First-principles data

optB88-vdW on rev-vdW-DF2 geometries gives an ordered monolayer of the phosphonic acid C8H19O3P (R-PO(OH)2 → RPO3* + H2, R = octyl) on pristine Al(111) (4.15 molecules per nm², 2 per cell) (remark: not checked against measurements; noisy by about 0.05 eV) a work function of the bare surface of 4.21 eV.